the reaction Ru(CH2CHCH2)2(cod)* + H* → Ru(CH2CHCH2)(cod)* + CH3CHCH2* on Ru(0001) precovered with 10.1 H per nm², 1.59 nm² cell, cod: 1,5-cyclooctadiene
functional: rev-vdW-DF2
remark: this method missed its lab check on clean surfaces' barriers; the search may have missed a lower arrangement of the layer; only an estimate, as no saddle converged; the clean surface's cell may differ in width
TS energy shift, covered minus clean surface, gas-referenced: 0.35 eV

gaseous CrO2(OEt)2, name: diethoxodioxochromium
functional: binary-encounter-Bethe (BEB) theory on Hartree-Fock orbitals with an ωB97M-V threshold
remark: not checked against measurements; its ionization threshold is unsure
total electron ionization cross section at 100 eV: 17.7 Å²
total electron ionization cross section at 200 eV: 15.1 Å²
total electron ionization cross section at 500 eV: 9.41 Å²
total electron ionization cross section at 1000 eV: 5.85 Å²